When an intermediate of the gas-phase oxidative addition Ru(PhEt) + H2 → RuH2(PhEt) (triplet, with both the old and the new bonds; PhEt: ethylbenzene) is calculated with ωB97X-D3(BJ) (ωB97X-V for some structures), the entropy relative to the separated reactants at 298 K and 1 bar is -104.0 J/(mol K).
When aqueous Ta-O scission with H2SO4 as the etching species (TaO(OH)2-OTaO(OH)2 cluster for Ta2O5) (explicit solvation by 3 extra waters, 1 molar etchant in preassociated form, bond from metal to entering group formed first) is calculated with ωB97M-V/C-PCM//B3LYP-D4 (remark: this method missed its lab check; includes the metal's uptake of water; the metal may hold too few waters; forms with a further bridge, which can be much lower, were left out), the complexation free energy at 25 °C (reactant complex minus separated reactants) is -122.7 kJ/mol, the G_rel of the Ta–O bond-forming, H-transfer transition state TS1 (25 °C, zero at separated reactants) is -141.9 kJ/mol, the ΔG of the first intermediate (bond unbroken, new non-aqua ligand on the metal) vs. separated reactants at 25 °C is -196.0 kJ/mol, the G_rel of the 2nd TS (H transfer, 25 °C, reference: reactants at infinite separation) is -157.8 kJ/mol, the relative Gibbs energy ΔG of INT2 (bond uncleaved, incoming non-water group bound to the metal, 25 °C, separated reactants as zero) is -164.5 kJ/mol and the Gibbs free energy of the third intermediate (bond intact, new non-water ligand on the metal) relative to the separated reactants at 25 °C is -120.2 kJ/mol.